compound; space group; case; theory; remark; Voronoi spin population of the atom [electrons]
monoclinic HfO2; P21/c; La on Hf's site next to Zr on Hf's site, charge +2, spin 3/2, about C1 symmetry, nucleus: Hf with 7 O at 2.00 to 2.30 Å, 7.45 Å from the atom with the most spin; r²SCAN on HSE06 geometries; -; -0.012
Si; -; Au–Na complex (Au_{Si}–Na_{i}), charge +1, spin 1/2, about Cs symmetry, nucleus: Si with 4 Si at 2.35 to 2.47 Å and 1 Na at 2.77 Å, 4.46 Å from the atom with the most spin, mean of 2 alike; r²SCAN on HSE06 geometries; the ground state is unsure; 0.016